## Ca4Pd3Ge (space group Pmm2)
r²SCAN results
number of electrons in occupied 4d states per Pd atom: 9.6
palladium 4d band centre (filled states only, Fermi level at zero): -2.79 eV
number of electrons in occupied 4s states per Ge atom: 1.7
germanium 4s band centre (filled states only, Fermi level at zero): -8.38 eV
number of electrons in occupied 4p states per Ge atom: 3.7
germanium 4p band centre (filled states only, Fermi level at zero): -2.13 eV